rev-vdW-DF2 run on α-cristobalite SiO2(101) with a single-silanol density of 4.9 nm⁻², band of the Si-O stretch of OH bonded to Si (2 modes per cell) at the reacting site after the step O-HfCl3* + NH3 → O-HfCl2(NH2)* + HCl (earlier: HfCl4 binds at O-H and loses Cl as HCl), lateral cell size 1.6 nm² (remark: not checked against measurements; the product may have lower forms) finished: surface-normal component of the infrared intensity per cell = 45 km/mol